compound & symmetry & system & method & remark & result \\
\hline
ZrCp(NMe2)3 adsorbed on amorphous SiO2 with 4.1 OH per nm² & - & coverage 0.69 per nm², reacted: ZrC11H24N3 (with H from the surface, on O) & rev-vdW-DF2//r2SCAN+rVV10 & the same calculation in r2SCAN+rVV10 missed its lab check; one small patch, and a learned potential made the glass; the surface is metastable, as it has a lower form; other products may be lower & reactive adsorption energy from the gas (negative if exothermic) -2.03 eV \\
(0001) face of ruthenium with 25% of its hcp hollows filled by oxygen in a 2×2 superstructure & - & C atom (bonded to 3 H and C) of intact adsorbed EtCOOH, adsorbed at an areal density of 0.99/nm² & r2SCAN on r2SCAN+rVV10 geometries & the hole is probably overscreened in this small cell & final-state partial charge on C from Bader analysis, including the charge of the core hole -1.11 e; gain in QTAIM electron population of the adsorbate due to the core hole (exaggerates the charge transfer) 0.28 \\
pristine Cu(111) & - & surface Cu atom (bonded to 9 Cu, and to 2 C of the adsorbate; 0.1 Å above the adsorbate-free surface's top heavy atom) beside reacted MgCp2 (split into C5H5Mg (on Cu) and C5H5 (on Cu)), adsorbed at an areal density of 1.14/nm² & r2SCAN on r2SCAN+rVV10 geometries & other products may be lower & Q$_{Bader}$ of Cu (ground state) 0.12 e; final-state partial charge on Cu from Bader analysis, including the charge of the core hole 0.61 e \\
a-HfO$_{2}$ (6.7 OH/nm²) & - & reaction C3H9Si* + H2O → C3H10OSi + H* at a full inhibitor layer of hexamethyldisilazane (bound by SiMe3(NHSiMe3) + H* → SiC3H9* + SiC3H11N; 2.5 per nm²), 1.19 nm² supercell, gas pressure 10 Pa & transition-state theory on optB88-vdW//r2SCAN+rVV10 & r2SCAN+rVV10 missed its lab check on layers' densities and losses; one patch of a glass that a learned potential made; with estimated vibrations & log10(net TOF / s⁻¹) at 150 °C, without competing reactions -13.9; log10(net TOF / s⁻¹) at 250 °C, without competing reactions -11.1; log10(net TOF / s⁻¹) at 350 °C, without competing reactions -9.3; log10(net TOF / s⁻¹) at 450 °C, without competing reactions -7.9 \\
free pair of neutral antimony and rhenium atoms & - & lowest-energy spin-unrestricted solution found & scalar-relativistic r2SCAN & - & number of spin-up minus spin-down electrons with the atoms 1.6 Å apart 2; number of spin-up minus spin-down electrons with the atoms 2 Å apart 2 \\
β-Si$_{3}$N$_{4}$(0001) with 6.0 NH$_{2}$/nm² and 6.0 NH/nm² & - & band of the antisymmetric N-H stretch of hydrogen-bonded NH2 bonded to Si (one mode per cell) at the reacting site after the step N-H* + Hf(MeCp)2Me(OMe) → N-Hf(MeCp)2(OMe)* + CH4, 1.5 nm² per periodic cell & rev-vdW-DF2 & such values missed their lab check in r2SCAN+rVV10; the product may have lower forms & harmonic frequency 3492 1/cm \\
monoclinic ZrO$_{2}$($\bar{1}$11), hydroxylated (4.5 bridging OH per nm²) & - & inhibitor layer of aniline (bound by aniline + OH* → C6H6N* + H2O), in-plane cell area 1.33 nm² & optB88-vdW//r2SCAN+rVV10 & r2SCAN+rVV10 missed its lab check on layers' densities and losses & differential reaction energy per molecule between coverages of 0 and 0.8 nm⁻² 0.01 eV; differential reaction energy per molecule between coverages of 0.8 and 1.5 nm⁻² -0.10 eV; differential reaction energy per molecule between coverages of 1.5 and 2.3 nm⁻² -0.11 eV; differential reaction energy per molecule between coverages of 2.3 and 3 nm⁻² 0.48 eV \\
the gas-phase reaction Zr(SiH3)(OMe)3 → Zr(OMe)3 + SiH3 & - & - & a collision-limit estimate on PBE0-D3(BJ) & not checked against measurements & maximum possible log10 k∞ at 200 °C, k∞ in s⁻¹ -9.4; maximum possible log10 k∞ at 300 °C, k∞ in s⁻¹ -4.5; maximum possible log10 k∞ at 400 °C, k∞ in s⁻¹ -1.1 \\
OH-terminated α-Al$_{2}$O$_{3}$(0001) with 15.3 bridging OH nm⁻² & - & band of the O-C stretch of CH3 bonded to O (mixed with the bend of OH bonded to two Al and Hf; one mode per cell) at the reacting site after the step O-H* + Hf(MeCp)2Me(OMe) → O-Hf(MeCp)2(OMe)* + CH4, 1.4 nm² per periodic cell & PBEsol & not checked against measurements; the product may have lower forms; rough, from few k-points & total in-plane IR intensity per cell (both components added) 56 km/mol \\
gas-phase dissociative electron attachment e⁻ + SnCl3(NEt2) → SnCl2(NEt2)⁻ + Cl & - & - & PBE0-D3(BJ)//ωB97X-D3(BJ) & not checked against measurements & thermodynamic threshold (T = 0 K) 0.31 eV \\
insertion channel of the gas-phase SiH$_{2}$ + GeH$_{4}$ reaction leading to GeH$_{3}$SiH$_{3}$ & - & - & CCSD(T)//ωB97X-D3(BJ) & - & Δ$_{r}$H(298 K) -238.3 kJ mol⁻¹ \\
AlH2Cl adsorbed on Al/Rh-terminated RhAl(110) & - & - & optB88-vdW//rev-vdW-DF2 & the same calculation in rev-vdW-DF2 missed its lab check on binding energies & Gibbs free energy change on adsorption (harmonic) at 200 °C and 10 Pa -1.76 eV; Gibbs free energy change on adsorption (harmonic) at 300 °C and 10 Pa -1.53 eV; Gibbs free energy change on adsorption (harmonic) at 400 °C and 10 Pa -1.30 eV \\
beta-Ga$_{2}$O$_{3}$ & - & W dopant on a Ga site (W$_{Ga}$), Ga_oct site, q = +3, 1×10²⁰ defects cm⁻³, without phonon-electron scattering, cell with b < c < a & r2SCAN + T-matrix and Boltzmann transport & this method missed its lab check on dopants that give free carriers; the defect's scattering is probably a little low; the change in the bonds probably reaches beyond the atoms calculated & κ$_{ph}$ (∥ a, 300 K) 8.45 W/(m K); κ$_{L}$ along b at 300 K 13.0 W/(m K); lattice thermal conductivity κ$_{L}$ along c* at 300 K 11.1 W/(m K) \\
gaseous V(SH)4 & - & name: tetrakis(sulfanyl)vanadium & binary-encounter-Bethe (BEB) theory on Hartree-Fock orbitals with an ωB97M-V threshold & not checked against measurements; its ionization threshold is unsure; Hartree-Fock's electronic state may differ from DFT's & electron-impact ionization rate constant (Maxwellian EEDF, T$_{e}$ = 2 eV) 6.8e-16 m³/s; electron-impact ionization rate constant (Maxwellian EEDF, T$_{e}$ = 3 eV) 5e-15 m³/s; electron-impact ionization rate constant (Maxwellian EEDF, T$_{e}$ = 5 eV) 3e-14 m³/s; electron-impact ionization rate constant (Maxwellian EEDF, T$_{e}$ = 10 eV) 1.4e-13 m³/s \\
(2×1)-O/W(110) with 1/2 ML of O at 3-fold sites & - & reaction Hf(NMe2)4 → C8H23HfN4* + H* (by C-H scission, on the surface's metal atoms; Hf(NMe2)4 = tetrakis(dimethylamido)hafnium), in-plane cell area 1.13 nm² & r2SCAN+rVV10 & this method missed its lab check on barriers; the adsorbed molecule has a nearly broken bond & activation barrier relative to the adsorbed state 0.66 eV \\
the reaction 27 Mo(s) + MoH2(EtCp)2(g) → 14 Mo2C(s) + 10 H2(g) & - & - & optB88-vdW//rev-vdW-DF2 & this method missed its lab check, putting depositions too far uphill & ΔE$_{el}$ for the reaction -6.74 eV; reaction Gibbs energy at 200 °C with all gaseous species at partial pressures of 1 bar -14.11 eV; reaction Gibbs energy at 300 °C with all gaseous species at partial pressures of 1 bar -15.15 eV; reaction Gibbs energy at 400 °C with all gaseous species at partial pressures of 1 bar -16.23 eV \\
amorphous phase of Zr$_{2}$Al$_{2}$O$_{7}$ & - & reaction Al-O + NH3 → Al-NH2 + H-O of one molecule with one Al-O bond, local geometry of one site picked for a low-energy final state: 1.79 Å bond from the attacked Al (4 O ligands) to the leaving O (bound to 2 Al and 1 Zr, angles to the bond 112° and 135°) & r2SCAN on r2SCAN+rVV10 geometries & not checked against measurements; a learned potential made the glass; other bonds change too; the search is unsure in glasses with a metal & insertion energy of the intact molecule from the gas phase to a site beside the bond in the empty glass 1.27 eV \\
O vacancy close to the o-Hf$_{0.5}$Zr$_{0.5}$O$_{2}$(100)/a-SiO$_{2}$ heterointerface & - & 0.3 Å into the orthorhombic Hf0.5Zr0.5O2 from interface 2, total charge +1, reaction: H in the O vacancy → the vacancy + H on a nearby anion & HISS & one path at one site in one model; not checked against measurements & ΔE‡ (forward) 2.39 eV; back-reaction barrier, E$_{b}$,rev 1.26 eV; energy difference between final and initial states, E$_{f}$ − E$_{i}$ 1.13 eV \\
C & Fd-3m & vacancy of C, charge -1, spin 3/2, about Td symmetry, nucleus: C with 4 C at 1.50 to 1.55 Å, 1.5 Å from the atom with the most spin, mean of 12 alike & DD-PBE0 on HSE06 geometries & - & ¹³C isotropic hyperfine parameter a$_{iso}$ -5.40 MHz; dipolar ¹³C hyperfine coupling constant T (A∥ = a$_{iso}$ + 2T) 0.77 MHz; Voronoi spin population of the atom 0.002 electrons \\
4H-SiC & - & S dopant on a C site (S$_{C}$), 4H polytype, charge +2, on the C site with 4 Si at 1.88 to 1.90 Å, atom: Si with 3 C at 1.83 to 1.84 Å and 1 S at 2.18 Å, 2.2 Å from the defect & r2SCAN ΔSCF & such values missed their lab check; the frozen core may make Si's shifts 10 to 20% too large & Si 2p core-level shift relative to the same site in the perfect crystal 1.38 eV; Si 2p core-level binding energy shift relative to the average over Si sites in the perfect crystal 1.36 eV; initial-state contribution to the Si 2p core-level shift relative to the same site in the perfect crystal 1.39 eV; screening contribution to the Si 2p binding-energy shift with respect to the corresponding site in the pristine crystal -0.01 eV \\
acetic acid adsorbed on bare cubic TaN(100), distorted & - & adsorbed without dissociation, 0.65/nm² & r2SCAN+rVV10 & the thin slab distorts; the surface is metastable, as it has a lower form; at best metastable, as a reacted form is lower in r2SCAN+rVV10 & shortest adsorbate–surface O–Ta distance 2.08 Å; shortest adsorbate–surface C–N distance 1.47 Å; largest change in C–O bond distance upon adsorption 0.201 Å; largest change in C–H bond distance upon adsorption 0.006 Å; largest Δr(C–C) upon adsorption 0.005 Å \\
free pair of neutral helium and beryllium atoms & - & lowest-energy spin-unrestricted solution found & scalar-relativistic r2SCAN & - & ⟨S^2⟩ at 0.05 Å separation 2.01; ⟨S^2⟩ at 0.07 Å separation 2.01; ⟨S^2⟩ at 0.1 Å separation 2.01; ⟨S^2⟩ at 0.125 Å separation 2.01; ⟨S^2⟩ at 0.15 Å separation 0.00; ⟨S^2⟩ at 0.2 Å separation 0.00 \\
a-Al$_{2}$O$_{3}$ on a-InGa$_{3}$Zn$_{2}$O$_{8}$ & - & O atom (bonded to 1 H at 0.96 Å, 1 Al at 1.88 Å and 1 Ga at 1.97 Å; bonded to the added H; 0.4 Å into the amorphous Al2O3 from the interface) at an O vacancy with added 2 H (charge +2; 0.9 Å into the amorphous InGa3Zn2O8 from the interface) in a stack & PBEsol ΔSCF on HSE06 geometries & atoms' shifts narrowly missed their lab check; one small model of the interface; includes a wider rearrangement of the stack & ΔBE (O 1s, same atom, with defect minus without) 1.35 eV; initial-state O 1s binding energy shift relative to the same atom in the defect-free structure 0.67 eV; core-hole screening contribution to the O 1s shift with respect to the same atom in the absence of the defect 0.68 eV \\
IrF$_{4}$ adsorbed on the Ir (211) facet & - & - & rev-vdW-DF2 & some starts fell apart, so it may be short-lived & shortest iridium-iridium bond from adsorbate to surface 2.33 Å; shortest F-Ir distance (adsorbate F, surface Ir) 2.21 Å; max. Ir-F bond length (adsorbate) 2.03 Å \\
gaseous PH2I & - & name: iodophosphine & ωB97X-D3(BJ) & - & ZPE correction 0.496 eV \\
NiAl & Pm-3m & Au on Ni's site & optB86b-vdW on r2SCAN geometries & not checked against measurements & dissolution energy of Au with elemental bulk Au and Ni as reference states 1.08 eV \\
non-crystalline In–Ga–Zn oxide with [In]:[Ga]:[Zn] = 4:1:1 & - & O atom (bonded to 4 In; 3.49 Å from the defect) at interstitial H (charge -1; as H on metal; nearest metals In at 1.8 Å, In at 2.0 Å, In at 2.9 Å, In at 3.0 Å and Ga at 3.0 Å) & LAK on r2SCAN geometries & such values missed their lab check; a learned potential made the glass; usually not the lowest form at this charge & C_Q(¹⁷O) -2.66 MHz \\
aqueous-phase F⁻ attack that cleaves the Si–N bond of the SiN_x model cluster Si(NH$_{2}$)F$_{2}$-N(SiH$_{3}$)$_{2}$ & - & 3 additional explicit water molecules, 1 M etchant, associative mechanism & ωB97M-V/C-PCM//B3LYP-D4 & this method missed its lab check; in ωB97M-V/SMD it lies below a neighboring minimum, so is no barrier from that side & ΔG(separated reactants → H-transfer TS3) at 25 °C 15.4 kJ mol⁻¹ \\
wet-etch step in which aqueous F⁻ breaks the Si-O bond of the SiO$_{2}$ cluster model Si(OH)$_{3}$-OSi(OH)$_{3}$ & - & 4 additional explicit water molecules, 1 M etchant, associative mechanism & PBE0-D3(BJ)/SMD//B3LYP-D4 & this method missed its lab check & Gibbs energy of activation at 25 °C taken as the largest increase from the reactants or any preceding minimum 63.2 kJ mol⁻¹; log10 of the reaction rate per bond in 1/s from the Eyring equation at 25 °C with 1 M etchant 1.7 \\
wurtzite MgO with 8 Be for Mg in 16 formula units & - & one quasi-random cell, stress-free & HSE06 on r2SCAN+rVV10 geometries & not checked against measurements; the rock-salt cell is probably only metastable; the wurtzite cell's phonons weren't tested & energy relative to the rock-salt phase -172.6 meV per formula unit \\
bare RuAl(110) surface & - & surface Ru atom (bonded to 6 Al and 4 Ru, and to 2 C of the adsorbate; 0.2 Å above the adsorbate-free surface's top heavy atom; one of 2 alike) beside intact adsorbed Cr(CO)6, adsorbed at an areal density of 1.00/nm² & r2SCAN+rVV10 & at best metastable, as a reacted form is lower & shortest Ru–Al bond 2.61 Å; d$_{max}$(Ru–Al) 2.74 Å; lower end of the Ru–Ru bond-length range 2.92 Å; longest Ru–Ru bond 3.12 Å; minimum Ru–C bond distance to the adsorbed species 2.12 Å; longest Ru–C bond length to the adsorbate 2.13 Å \\
Hf$_{0.5}$Zr$_{0.5}$O$_{2}$:Si (Pca2₁, Si on 6.25% of cation sites) & - & zero stress, one Hf$_{15}$Zr$_{15}$Si$_{2}$O$_{64}$ SQS supercell, coherent switching, oxygen moving across the cation planes, Pbcm pathway & r2SCAN+rVV10 & this method missed its lab check; real films switch at far lower fields & intrinsic E$_{c}$ from the steepest slope of the path (forward) 19.2 MV/cm; intrinsic coercive field from max. dE/dP along the path, backward switching 19.1 MV/cm \\